{"compound": "Al₂PSb", "space_group": "R3m, No. 160", "system": "at 1 GPa", "method": "GGA-PBEsol", "calculated minimum direct band gap [eV]": 0.369}
{"compound": "titanium carbide (TiC)", "space_group": "F4̄3m, No. 216", "system": "at the lattice parameters of SnC", "method": "LDA", "calculated minimum direct band gap [eV]": 0.547}
{"compound": "Cd₃Mg₄O₇", "space_group": "Imm2, No. 44", "system": "uniaxial strain ∥ [010]: +1%", "method": "HSE03", "calculated minimum direct band gap [eV]": 2.422}
{"compound": "Sn3GeSi2N8", "space_group": "Pm", "system": "+0.75% uniaxial strain along [010]", "method": "optB88-vdW", "calculated minimum direct band gap [eV]": 1.109}